DFT results

Compound	Symmetry	Case	Theory	Remark	Result
Y4Ni2C5	Pmm2, #25	-	DFT-r2SCAN	-	net moment 0.00 μB per atom
LaBiTe	P4/nmm	-	DFT-r2SCAN	-	energy of formation -1.42 eV per atom
CsCuS4 (001)	P2_12_12_1, #19	-	r²SCAN+rVV10	-	surface energy 0.24 J/m²
AgCd2AlTe4	I-42m, #121	substitutional Na on the Cd site (Na_Cd)	a hydrogen-like model (on r²SCAN+rVV10's band mass)	a hydrogen-like estimate	defect's deepest level, from the nearer band edge 0.06 eV; defect's acceptor level, above the valence-band top 0.06 eV